Simulation summary

compound & symmetry & case & theory & result \\
\hline
SnGeO$_{4}$ & - & thin (001)-oriented layer, ~8 Å thick ({101} of the parent tetragonal lattice), outermost O replaced by Se & DFT-HSE06 & theoretical smallest direct gap 1.044 eV \\
tetragonal Al$_{3}$Sn & I4/mmm & neutral Al vacancy defect (site 1 of 2), 32 atoms per supercell & DFT-PBEsol & density of states within about 0.4 eV of the Fermi level 0.478 states/eV per atom \\